Computed values

Within RPBE//rev-vdW-DF2, MoI3/MoSi2(110) (tetragonal phase, Mo/Si-terminated) (remark: the same calculation in rev-vdW-DF2 missed its lab check) is found to have an adsorption energy E_ads (negative = bound) of -3.84 eV and a formation energy (reference species: Mo(s), HI(g), H2(g)) of -3.50 eV.